First-principles data

* AgS2SeSrY in Cmcm, no. 63: DFT (PBEsol) lowest optical phonon at the zone centre (negative if imaginary) 32.61 cm⁻¹, mean electronic relative permittivity 6.906, long-wavelength refractive index (mean over directions) 2.628